DFT results

AlSi₂Bi (space group P1, No. 1); r2SCAN+rVV10; density: 5.28 g/cm^3; E_compound − E_competing phases: 65 meV/atom; E_coh: 3.92 eV atom⁻¹; N(E_F): 0.19 per eV per atom
CaCo₃Cu₅ (space group P6/mmm, No. 191); DFT (r2SCAN); density: 7.09 g/cm^3; E_compound − E_competing phases: 187 meV/atom; E_coh: 3.86 eV atom⁻¹; N(E_F): 0.50 per eV per atom
Ti₂FeCoSi (space group P4/nmm, No. 129); DFT (r2SCAN); density: 6.30 g/cm^3; E_compound − E_competing phases: 309 meV/atom; E_coh: 4.96 eV atom⁻¹; N(E_F): 0.54 per eV per atom
Sr₂La₂NbAs₅ (space group P2₁/m, No. 11), non-spin-polarized; DFT (r2SCAN); density: 5.32 g/cm^3; E_coh: 4.54 eV atom⁻¹; N(E_F): 0.073 per eV per atom
Cr₂InAs₃ (space group R3m, No. 160); r2SCAN+rVV10; density: 6.11 g/cm^3; E_compound − E_competing phases: 171 meV/atom; E_coh: 3.44 eV atom⁻¹; N(E_F): 0.35 per eV per atom
TiSi₂N₄ (space group P-3m1, No. 164); DFT (r2SCAN); density: 3.64 g/cm^3; E_compound − E_competing phases: 101 meV/atom; E_coh: 6.06 eV atom⁻¹
VCr₂CoAs₃ (space group P2₁/m, No. 11); r2SCAN+rVV10; density: 6.99 g/cm^3; E_compound − E_competing phases: 44 meV/atom; E_coh: 4.19 eV atom⁻¹; N(E_F): 0.29 per eV per atom
ordered Hf₀.₅Zr₀.₅SnO₃ (space group P2₁/c, No. 14); r2SCAN+rVV10; density: 7.28 g/cm^3; E_compound − E_competing phases: 26 meV/atom; E_coh: 6.53 eV atom⁻¹
AlTiN (space group P4/nmm, No. 129); DFT (r2SCAN); density: 4.17 g/cm^3; E_compound − E_competing phases: 302 meV/atom; E_coh: 5.46 eV atom⁻¹; N(E_F): 0.40 per eV per atom
SrBr2 (space group P42/mnm); DFT (r2SCAN); density: 3.48 g/cm^3; E_compound − E_competing phases: 29 meV/atom; E_coh: 3.88 eV atom⁻¹ [experimental value: SrBr2 (P4/n): density 4.22 g/cm³ (288 to 298 K), cohesive energy 3.83 eV per atom (heats of formation)]
Nb₇C₂ (space group C2/m, No. 12); DFT (r2SCAN); density: 7.96 g/cm^3; E_compound − E_competing phases: 96 meV/atom; E_coh: 6.99 eV atom⁻¹; N(E_F): 0.53 per eV per atom
ordered Zr₀.₅Ti₀.₅Mn₂ (space group P6₃mc, No. 186); DFT (PBEsol); density: 7.66 g/cm^3; E_compound − E_competing phases: 14 meV/atom; N(E_F): 1.38 per eV per atom
NaTi₃RuV₂O₁₄ (space group Cm, No. 8); r2SCAN+U; density: 4.06 g/cm^3
tetragonal bismuth iron oxide; r2SCAN+U; density: 7.83 g/cm^3; E_compound − E_competing phases: 19 meV/atom [experimental value: BiFeO3 (R3c): density 8.38 g/cm³ (bulk)]
Mg₃TeS₂ (space group Cmc2₁, No. 36); r2SCAN+rVV10; density: 2.86 g/cm^3; E_compound − E_competing phases: 51 meV/atom; E_coh: 3.78 eV atom⁻¹
Ag5SbPON (space group P1); r2SCAN+rVV10; density: 7.83 g/cm^3; E_compound − E_competing phases: 85 meV/atom; E_coh: 3.67 eV atom⁻¹; N(E_F): 0.19 per eV per atom